Calculated properties

mBJ predicts that H4PbNCl3 (space group R3) has a harmonic mean of the directional hole effective masses of 0.502 m0. PBEsol on HSE06 bands + spin-orbit coupling gives GeS2 (space group P4_2/nmc) an isotropically averaged electron mobility μe at 300 K of 297.4 cm² V⁻¹ s⁻¹, a μe,ab (300 K) of 289.1 cm² V⁻¹ s⁻¹, a 300 K electron mobility along the crystallographic c-axis of 313.9 cm² V⁻¹ s⁻¹, a directionally averaged hole mobility at 300 K of 10.24 cm² V⁻¹ s⁻¹, a μh (⊥ c, 300 K) of 15.31 cm² V⁻¹ s⁻¹ and a hole mobility along the c axis at 300 K of 0.105 cm² V⁻¹ s⁻¹.